First-principles data

DFT-r2SCAN predicts that Al6WHf (P4/mmm) has a reflectivity for light of wavelength 450 nm of 57 %, a reflectivity for light of wavelength 550 nm of 50 %, a reflectivity for light of wavelength 633 nm of 52 % and a reflectivity for light of wavelength 650 nm of 53 %.
DFT-r2SCAN gives Al3TiSc2 (Imma) a max. atomic-sphere spin moment m_s of 0.80 μ_B.
DFT-r2SCAN gives Ti4Mo2Al3C3 (C2/c) a number of electrons in occupied 3d states per Ti atom of 2.8, a band center ε_3d − E_F of occupied Ti states of -2.51 eV, a number of electrons in occupied 4d states per Mo atom of 5.2, a band center ε_4d − E_F of occupied Mo states of -3.25 eV, a number of electrons in occupied 3p states per Al atom of 2.3 and a band center ε_3p − E_F of occupied Al states of -3.01 eV.
r2SCAN+U+rVV10 gives MoAg2TlCl6 (R-3) a mean atoms-in-molecules (AIM) charge on Tl of 0.78 e, a mean atoms-in-molecules (AIM) charge on Ag of 0.61 e, a mean atoms-in-molecules (AIM) charge on Mo of 1.76 e and a mean atoms-in-molecules (AIM) charge on Cl of -0.62 e.
DFT-r2SCAN predicts that Sc5P4Se (I4/m) has a reflectivity for light of wavelength 450 nm of 38 %, a reflectivity for light of wavelength 550 nm of 38 %, a reflectivity for light of wavelength 633 nm of 36 % and a reflectivity for light of wavelength 650 nm of 36 %.
r2SCAN shifted to the HSE06 gap predicts that Li2Mg3TiO6 (C2/m) has a photon energy hν at the 1 per micron onset of direct absorption of 4.98 eV, a calculated blueshift of the absorption onset from the bandgap of 0.23 eV, a photon energy hν at the 10 per micron onset of direct absorption of 5.26 eV, an absorption coefficient at 589 nm from direct transitions of 0.00 per μm and a maximum theoretical PV efficiency for a 0.5-micrometer-thick absorber (direct absorption only) of 0.0 %.
DFT-r2SCAN gives PuMgRuRh (F-43m) a number of electrons in occupied 4d states per Rh atom of 8.3 and a band center ε_4d − E_F of occupied Rh states of -2.85 eV.
r2SCAN+U gives Mn8O21 (P-1) a net spin moment of 0.0 μB/atom.
DFT-HSE06 gives BaTeSe (C2) a calculated minimum direct band gap of 1.34 eV, a calculated E_g (with SOC) of 1.13 eV and a calculated E_g^dir (with SOC) of 1.24 eV.
DFT-r2SCAN gives Ti5Sn (P-62m) a σ_abs/V for a small spherical nanoparticle in water at λ = 400–700 nm of 14 μm²/μm³ and a σ_abs/V for a small spherical nanoparticle in water at λ = 700–1350 nm of 3.8 μm²/μm³.
r2SCAN+rVV10 gives Tl6BrCl5 (C2/m) a calculated bandgap of 2.5 eV.
r2SCAN+rVV10 gives MgYCa2Te4 (P2/m) an orbital-resolved DOS at E_F for Ca 3d (eV⁻¹ per Ca atom) of 0.31, an orbital-resolved DOS at E_F for Y 4d (eV⁻¹ per Y atom) of 1.34, an orbital-resolved DOS at E_F for Te 5s (eV⁻¹ per Te atom) of 0.004 and an orbital-resolved DOS at E_F for Te 5p (eV⁻¹ per Te atom) of 0.037.
r2SCAN+rVV10 shifted to the HSE06 gap predicts that Bi3ScBa3 (Cmce) has a calculated blueshift of the absorption onset from the bandgap of 0.17 eV, a photon energy hν at the 10 per micron onset of direct absorption of 1.85 eV, an absorption coefficient at 589 nm from direct transitions of 21 per μm and a maximum theoretical PV efficiency for a 0.5-micrometer-thick absorber (direct absorption only) of 28.3 %.
DFT-r2SCAN predicts that TiVMoRh (F-43m) has a heat of formation of -0.4 eV atom⁻¹.
DFT-r2SCAN gives Ga2Ni9Co (P4/mmm) a mean atoms-in-molecules (AIM) charge on Co of 0.25 e, a mean atoms-in-molecules (AIM) charge on Ni of -0.13 e and a mean atoms-in-molecules (AIM) charge on Ga of 0.45 e.
r2SCAN+rVV10 predicts that ZnSrBaTe3 (Pnma) has a mean atomic volume of 34 Å^3/atom.